First-principles data

compound & space group & case & theory & remark & result \\
\hline
HfZrO4 & Pc & C on O's site next to Y on Zr's site, polar orthorhombic phase, Hf and Zr in alternate (001) planes, charge 0, spin 1/2, on the O site with 2 Hf and 1 Zr at a mean 2.11 Å, about C1 symmetry, nucleus: Y with 7 O at 2.16 to 2.99 Å and 1 C at 2.52 Å, part of the defect, 2.52 Å from the atom with the most spin & r2SCAN on HSE06 geometries & this charge is never the stable one & atomic spin population (Voronoi partitioning) 0.049 electrons \\
zinc-blende GaAs & F-43m & Sn on Ga's site next to interstitial H, charge +1, spin 1/2, about C3v symmetry, nucleus: Ga with 4 As at 2.45 to 2.47 Å, 4.09 Å from the atom with the most spin, mean of 3 alike & r2SCAN on HSE06 geometries & this charge is never the stable one & atomic spin population (Voronoi partitioning) 0.018 electrons \\
wurtzite gallium nitride & - & complex of Ga-site Sc and the N vacancy, charge -1, spin 1, about Cs symmetry, nucleus: Sc with 3 N at 2.11 to 2.13 Å, part of the defect and with the most spin & HSE06 hybrid DFT & the ground state is unsure & atomic spin population (Voronoi partitioning) 0.482 electrons; local s-channel spin population (PAW-sphere projection) 0.006 electrons; p contribution to the site's PAW-sphere spin magnetisation 0.048 electrons; d-orbital spin population in the atom's PAW sphere 0.305 electrons \\
zinc-blende indium phosphide & - & In antisite on the P site, charge 0, spin 1, about C3v symmetry, nucleus: In with 3 P at 2.53 to 2.56 Å and 1 In at 2.79 Å, 2.79 Å from the atom with the most spin, mean of 3 alike & r2SCAN on HSE06 geometries & - & atomic spin population (Voronoi partitioning) 0.188 electrons \\
4H-SiC & P63mc & S on C's site next to vanadium (V, which isn't a vacancy) on Si's site, 4H polytype, charge 0, spin 3/2, on the quasi-cubic site of C and the quasi-cubic site of Si, about Cs symmetry, nucleus: Si with 4 C at 1.81 to 1.91 Å, 3.2 Å from the atom with the most spin, mean of 2 alike & DD-PBE0 on HSE06 geometries & - & atomic spin population (Voronoi partitioning) 0.029 electrons \\
cubic carbon (C) & No. 227 & substitutional Be impurity, charge +1, spin 3/2, about Td symmetry, nucleus: C with 4 C at 1.54 Å, 4.36 Å from the atom with the most spin, mean of 12 alike & r2SCAN on HSE06 geometries & - & atomic spin population (Voronoi partitioning) 0.002 electrons \\
diamond-cubic germanium & - & Ti interstitial, at the measured lattice, charge +1, spin 3/2, about Td symmetry, nucleus: Ge with 4 Ge at 2.45 Å, 6.33 Å from the atom with the most spin, mean of 24 alike & PBEsol on HSE06 geometries & - & atomic spin population (Voronoi partitioning) 0.006 electrons \\
2H-aluminum nitride & - & complex of Al-site Mg and Al-site Ti, charge -1, spin 1/2, about Cs symmetry, nucleus: Ti with 4 N at 1.90 to 2.09 Å, part of the defect and with the most spin & r2SCAN on HSE06 geometries & - & atomic spin population (Voronoi partitioning) 0.850 electrons \\
monoclinic hafnium oxide & No. 14 & complex of O-site N and Hf-site Sr, charge +2, spin 1/2, on the O site with 3 Hf at a mean 2.08 Å, about C1 symmetry, nucleus: Hf with 7 O at 2.05 to 2.25 Å and 1 N at 2.91 Å, 2.91 Å from the atom with the most spin & HSE06 hybrid DFT & - & atomic spin population (Voronoi partitioning) 0.006 electrons; local s-channel spin population (PAW-sphere projection) 0.001 electrons; p contribution to the site's PAW-sphere spin magnetisation 0.001 electrons; d-orbital spin population in the atom's PAW sphere 0.004 electrons \\
hexagonal La2O3 & P-3m1 & Hf on La's site next to Y on La's site, charge 0, spin 1/2, about C1 symmetry, nucleus: La with 7 O at 2.34 to 2.75 Å, 3.85 Å from the atom with the most spin & DD-PBE0 on HSE06 geometries & - & atomic spin population (Voronoi partitioning) 0.005 electrons \\
monoclinic zirconia & - & complex of Zr-site La and Zr-site Si, charge 0, spin 1/2, about C1 symmetry, nucleus: La with 8 O at 2.22 to 2.94 Å, part of the defect, 4.59 Å from the atom with the most spin & r2SCAN on HSE06 geometries & a lower, rearranged state exists & atomic spin population (Voronoi partitioning) 0.009 electrons \\
cubic yttrium oxide & No. 206 & Y-site Ni, charge 0, spin 1/2, on the Y site with 6 O at a mean 2.28 Å, about Ci symmetry, nucleus: Y with 6 O at 2.20 to 2.35 Å, 4.0 Å from the atom with the most spin, mean of 2 alike & HSE06 hybrid DFT & - & atomic spin population (Voronoi partitioning) 0.002 electrons; p contribution to the site's PAW-sphere spin magnetisation 0.001 electrons; d-orbital spin population in the atom's PAW sphere 0.001 electrons \\
diamond cubic silicon & No. 227 & complex of a substitutional S impurity and the F interstitial, charge 0, spin 1/2, about Cs symmetry, nucleus: Si with 4 Si at 2.36 to 2.37 Å, 8.06 Å from the atom with the most spin & HSE06 hybrid DFT & probably depends on the cell's size; sensitive to the k-mesh & atomic spin population (Voronoi partitioning) 0.006 electrons; local s-channel spin population (PAW-sphere projection) 0.002 electrons; p contribution to the site's PAW-sphere spin magnetisation 0.001 electrons \\
HfSiO4 & I41/amd & Y on Hf's site next to Y on Hf's site, charge 0, spin 1, about C2h symmetry, nucleus: Y with 8 O at 2.13 to 2.45 Å, part of the defect, 2.35 Å from the atom with the most spin, mean of 2 alike & DD-PBE0 on HSE06 geometries & - & atomic spin population (Voronoi partitioning) -0.010 electrons \\
alpha-Al2O3 & R-3c & Sc on Al's site, charge -1, spin 1/2, about C1 symmetry, nucleus: Sc with 6 O at 2.04 to 2.19 Å, part of the defect and with the most spin & DD-PBE0 on HSE06 geometries & - & atomic spin population (Voronoi partitioning) 0.745 electrons \\
β-Si3N4 & P63/m & Ag on Si's site, charge -2, spin 1/2, about Cs symmetry, nucleus: Si with 4 N at 1.66 to 1.75 Å, 3.13 Å from the atom with the most spin & HSE06 hybrid DFT & - & atomic spin population (Voronoi partitioning) 0.003 electrons; local s-channel spin population (PAW-sphere projection) -0.001 electrons; p contribution to the site's PAW-sphere spin magnetisation -0.001 electrons; d-orbital spin population in the atom's PAW sphere 0.004 electrons \\
rutile tin dioxide & No. 136 & Sn-site Ni, charge -2, spin 1, about D2h symmetry, nucleus: Ni with 6 O at 2.08 to 2.09 Å, part of the defect and with the most spin & DD-PBE0 on HSE06 geometries & - & atomic spin population (Voronoi partitioning) 1.763 electrons \\
quartz (silica) & No. 154 & complex of Si-site Mg and Si-site Sn, charge -1, spin 1/2, about C1 symmetry, nucleus: Si with 4 O at 1.60 to 1.63 Å, 3.37 Å from the atom with the most spin & r2SCAN on HSE06 geometries & HSE06, which gave the structure, may spread the hole too far & atomic spin population (Voronoi partitioning) 0.003 electrons \\